[optB86b-vdW on r²SCAN geometries] cubic Ni3Si [Pm-3m, #221], solute Ge atoms, rich limits set by the pure elements or spontaneous vacancies, ignoring other compounds (remark: the same calculation in r2SCAN missed its lab check; this route is in doubt): equilibrium activation energy for diffusion by the Ni vacancy mechanism, relative to its most stable site (Ni-rich limit) = 4.02 eV, equilibrium activation energy Q for diffusion via Ni vacancies in the Si-rich limit, measured from its lowest-energy site = 1.64 eV
[rev-vdW-DF2] ring-opening reaction of cyclo[C(CHC)CH(O)CHCCH]* to adsorbed CHCCHCH(O)CCHC over Rh(100) (remark: not checked against measurements): reaction energy E_rxn, non-interacting separate adsorbates = -0.47 eV
[PBE0-D3(BJ)/SMD//B3LYP-D4] F⁻-assisted hydrolysis of the Si–O bond in Si(OSiH3)3-OH (SiO2 cluster model) in aqueous solution, 3 further explicit waters, etchant at 1 mol/L, an alternative to the lowest path found, associative path (remark: this method missed its lab check): Gibbs free energy barrier at 25 °C (largest rise from the reactants or any preceding minimum) = 73.3 kJ/mol
[r²SCAN] amorphous Ga-Zn oxide (Ga:Zn = 2:1), Ga atom (neighbours O at 1.85, 1.92, 1.93, 1.93 and 2.07 Å; nearest metal Ga at 2.88 Å; 2.37 Å from the defect) at interstitial H (charge +1; as a hydroxyl; nearest metals Zn at 2.4 Å, Ga at 2.4 Å, Ga at 2.5 Å, Zn at 2.6 Å and Ga at 2.7 Å) (remark: not checked against measurements; a learned potential made the glass; without the cell's charged background, about 0.2 eV higher per unit of positive charge; with the core hole its sign may differ): Ga 1s XPS binding energy shift (initial-state approximation) referenced to the mean of all Ga sites in the defect-free film = -0.06 eV, Ga 1s BE shift (initial state only, same atom, defective minus pristine) = 0.55 eV
[r²SCAN+rVV10] Si0.5Ge0.5(100)-(2×1) surface, each dimer atom capped by one Cl, etch step (*Si)SiCl3 + Cl(g) → *Si• + SiCl4(g) (Cl• breaking the last Si-Si back bond; once the site has reacted with 2 Cl2), at a site where one Si atom starts bonded to Cl at 2.05, Cl at 2.06, Cl at 2.06, Si at 2.46 Å, 1.22 nm² cell (remark: not checked against measurements; includes the strain of a crowded layer; one random arrangement of the alloy): energy change on desorption of the gaseous product = 0.32 eV
[PBEsol on HSE06 geometries] AlN, complex formed by the N self-interstitial and a Sc-for-Al substitution (N_i–Sc_Al), charge +2, spin 1/2, about Cs symmetry, nucleus: Sc with 6 N at 2.00 to 2.34 Å, part of the defect, 2.33 Å from the atom with the most spin (remark: transition-metal guests' couplings missed their lab check): a_iso(⁴⁵Sc) = -11.2 MHz, ⁴⁵Sc dipolar hyperfine coupling constant T (A_∥ = a_iso + 2T) = 1.33 MHz
[G0W0@ωB97X-D3(BJ)//ωB97X-D3(BJ)] gaseous Cr(CO)5(OH2), name: aquapentacarbonylchromium (remark: not checked against measurements): E_B of occupied level 7 (numbered from the HOMO, degenerate levels grouped) = 15.4 eV, E_B of occupied level 8 (numbered from the HOMO, degenerate levels grouped) = 15.7 eV, E_B of occupied level 9 (numbered from the HOMO, degenerate levels grouped) = 16.2 eV, E_B of occupied level 10 (numbered from the HOMO, degenerate levels grouped) = 16.7 eV, E_B of occupied level 11 (numbered from the HOMO, degenerate levels grouped) = 18.0 eV, E_B of occupied level 12 (numbered from the HOMO, degenerate levels grouped) = 18.6 eV
[rev-vdW-DF2 with HSE06 band edges] cubic CdMg3Te4 [P-43m, #215], Bi-for-Cd substitution (Bi_Cd), an ordered alloy, with the pure elements as reservoirs (remark: not checked against measurements): midgap formation energy = 1.41 eV, ground-state defect charge for E_F − E_V = E_g/2 = 1 e
[r²SCAN] cubic AlIr [Pm-3m, #221], Ta diffusing by the vacancy mechanism, on Al's site, paired with a vacancy of Al (remark: not checked against measurements; the ideal crystal is unstable in this method; may not be converged with the cell's size): solute–vacancy binding enthalpy at 0 K (positive when the pair is bound) = 0.43 eV
[rev-vdW-DF2] isolated V adatom on single-layer WS2 (remark: the same calculation in r2SCAN+rVV10 missed its lab check on barriers; a closer site of lower spin may have been missed): E_d (hopping, easiest direction) = 0.670 eV
[r²SCAN+rVV10] InGaZnO4 (amorphous), reaction Ga-O + CH3OH → Ga-OCH3 + H-O of one molecule with one Ga-O bond, at one 1.84 Å bond picked for a low product, with the attacked Ga bonded to 4 O, and the leaving O to 2 Ga and 1 Zn at angles of 111° and 123° to the bond, in the product (remark: a learned potential made the glass; other bonds change too): Ga–O distance for the scissile bond (attacked to departing atom) = 3.07 Å, interatomic distance from the attacked Ga center to the O of the reacting molecule = 1.88 Å, O(molecule)–H(transferred) distance = 1.61 Å, O(leaving)–H(transferred) distance = 1.00 Å
[r²SCAN on HSE06 geometries] rutile SnO2 [P42/mnm], Re on Sn's site, charge +2, spin 1/2, about D2h symmetry, nucleus: Sn with 6 O at 2.04 to 2.14 Å, 3.22 Å from the atom with the most spin, mean of 2 alike: spin density integrated over the atom's Voronoi cell = 0.025 electrons
[RPBE] TiN [Fm-3m], ordered alloy with P on 1 of 8 N sites, neutral Ti8N7P cell of symmetry Fm-3m: mean lattice parameter ⟨a⟩ (host-cell basis) = 4.383 Å
[r²SCAN] polar o-HfO2 co-doped with cation-site La (12.5%) and anion-site F (6.25%), stress-free, one quasi-random Hf28La4O60F4 cell: one third of the trace of the static dielectric tensor at fixed strain = 22.8, clamped static relative permittivity along a (long axis) = 20.7, static dielectric tensor component ε_22 at constant strain = 23.7, ε_cc(0) at fixed strain, c being the polar axis = 24.2
[GGA-PBEsol] (0001) surface of β-Si3N4 bearing 6.0 NH2 and 6.0 NH per square nanometer, band of the N-H stretch of hydrogen-bonded NH2 bonded to Si (one mode per cell) at the reacting site before the step N-HfCl(NH2)2* + NH3 → N-Hf(NH2)3* + HCl (earlier: HfCl4 binds at N-H and loses Cl as HCl, then NH3 replaces the grafted group's Cl with NH2, releasing HCl (twice)), 1.5 nm² cell (remark: not checked against measurements; rough, from few k-points): in-plane IR intensity per cell (x + y) = 1400 km/mol
[r²SCAN+rVV10//rev-vdW-DF2] reaction Ir(EtCp)(cod)* → Ir(EtCp)* + cod* on Ir(111) precovered with 3.7 NH per nm², 1.61 nm² cell, cod: 1,5-cyclooctadiene (remark: the same calculation in rev-vdW-DF2 missed its lab check on clean surfaces' barriers; the layer has a lower arrangement that the search missed; the search may have missed a lower arrangement of the layer; only an estimate, as no saddle converged; it binds differently on the clean surface; DFT didn't follow the whole path; the clean surface's value is doubtful): TS energy shift, covered minus clean surface, gas-referenced = 0.71 eV
[r²SCAN molecular dynamics] fluorine-terminated silicon (100) in the 2×1 reconstruction (one F at each end of every dimer), one impact of a neutral 15 eV Ar atom, incident along the normal, aimed at a point 0.1 Å from the middle of the widest gap between the top atoms, on a line that passes 1.89 Å from Si 1.2 Å below the top and 0.15 Å from Si 2.5 Å below the top, slab at 0 K, at the moment of the greatest force on the projectile (remark: one trajectory, not a mean): force acting on the projectile = 11.4 eV/Å, projectile distance to the closest silicon atom = 1.90 Å, projectile depth below the topmost host atom (negative if above) = 0.71 Å, projectile kinetic energy E_k = 4.23 eV
[PBEsol on HSE06 geometries] MgO, complex formed by the O vacancy and a N-for-O substitution (V_O–N_O), charge +2, spin 1/2, about C2 symmetry, nucleus: Mg with 4 O at 1.96 to 2.09 Å and 1 N at 2.07 Å, 2.07 Å from the atom with the most spin, mean of 2 alike: magnesium-25 quadrupole coupling constant eQV_zz/h = -9.08 MHz, spin density integrated over the atom's Voronoi cell = -0.008 electrons
[r²SCAN] In vacancy near the pseudomorphic In0.5Ga0.5As/InP(001) interface, 5.1 Å into the In0.5Ga0.5As from interface 1, at a site bonded to 4 As (remark: one site in one model; a metastable level in HSE06; the defect moves or rebonds away from this site; the same calculation in HSE06 missed its lab check): +3/+2 trap level above the In0.5Ga0.5As valence band edge = 0.02 eV
[PBEsol ΔSCF on r²SCAN+rVV10 geometries] hydroxylated α-Al2O3(1-102), with 4.1 terminal OH and 4.1 bridging OH per nm², C atom (bonded to 3 H and C) of intact adsorbed EtOH, coverage 0.82 per nm²: BE(C 1s) relative to E_vac of the surface prior to adsorption (single-line experimental calibration) = 290.27 eV
[HSE06 ΔSCF on r²SCAN+rVV10 geometries] hydroxylated monoclinic ZrO2(-111), with 4.5 bridging OH per nm², C atom (bonded to 3 H and C; one of 4 alike) of intact adsorbed SiH2(NEt2)2, coverage 0.75 per nm² (remark: its lab check passed, but had no case like this; a bond of the surface opens): BE(C 1s) relative to E_vac of the surface prior to adsorption (single-line experimental calibration) = 289.59 eV
[r²SCAN on r²SCAN+rVV10 geometries] a-Si:H with 10 at.% H (H12Si108 model), reaction Si-H + HBr → Si-Br + H2 of one molecule with one Si-H bond, at one 1.5 Å bond picked as typical, with the attacked Si bonded to 2 H and 2 Si, and the leaving H to 1 Si (remark: the same calculation in r2SCAN+rVV10 missed its lab check on reaction energies; a learned potential made the glass; some cells of the glass have a lower form; the molecule splits at another bond first): reaction energy E_rxn (w.r.t. the isolated molecule and bare glass, by-product outgassed, negative if downhill) = -0.05 eV
[r²SCAN on HSE06 geometries] zinc-blende GaAs [F-43m], Sn on Ga's site next to a vacancy of Ga, charge 0, spin 1, about Cs symmetry, nucleus: Sn with 4 As at 2.58 to 2.61 Å, part of the defect, 5.93 Å from the atom with the most spin (remark: probably depends on the cell's size): spin density integrated over the atom's Voronoi cell = 0.009 electrons
[RPBE on rescaled rev-vdW-DF2 geometries] outward diffusion of C at the Al-terminated Al3Ti(110) surface, 1.4 C atoms/nm², from its most stable site up to 2.15 Å deep to that on the surface (remark: not checked against measurements): zero-point-exclusive overall barrier height = 1.49 eV